Calculated properties

formula & symmetry & method & remark & λ$_{mfp}$ at 295 K, from ρλ/ρ$_{e}$-ph [nm] & current-weighted electron mean free path at 295 K [nm] \\
\hline
LiNi$_{2}$Si & Fm$\bar{3}$m, No. 225 & r2SCAN + Boltzmann transport & this method missed its lab check & 10.1 & 14.1 \\